First-principles data

a-SiO2 (4.1 OH/nm²), reaction [CH3O3S]* + MoO2Cl2 → Cl* + [CH3O3S]MoO2Cl at a full inhibitor layer of methanesulfonic acid (bound by MeSO3H + OH* → CH3SO3* + H2O; 3.4 per nm²), simulation cell cross-section 1.45 nm² | r2SCAN+rVV10 (remark: not checked against measurements; an unconfirmed saddle; one patch of a glass that a learned potential made; the slab has a lower form) | transition-state energy relative to the separated reactants 0.89 eV | activation barrier from the adsorbed state 1.52 eV